{"compound": "H-covered Si(001)-(2×1) with unrebonded SB step edges, apart from the reacting sites", "system": "reaction GeH3* + H* → GeH2* + H2(g) (elimination from an adsorbed fragment; the group's H leaves with the other site's H) at two neighbouring atoms of a step's edge (Si-GeH3 and Si-H), cell cross-section 4.73 nm² parallel to the surface", "method": "rev-vdW-DF2//r2SCAN+rVV10", "remark": "not checked against measurements", "reaction energy (to the separated products, at the best site found) [eV]": 0.88}
{"compound": "amorphous LaAlO3", "system": "reaction La-O + NH3 → La-NH2 + H-O of one molecule with one La-O bond, at one 2.28 Å bond picked for a low transition state, with the attacked La bonded to 6 O, and the leaving O to 3 La at angles of 103° and 114° to the bond", "method": "rev-vdW-DF2 on r2SCAN+rVV10 geometries", "remark": "the same calculation in r2SCAN+rVV10 missed its lab check on reaction energies; a learned potential made the glass; other bonds change too; the search is unsure in glasses with a metal; the attacked bond doesn't fully break", "reaction energy (from the free gas and the empty glass, negative if favourable) [eV]": -0.23}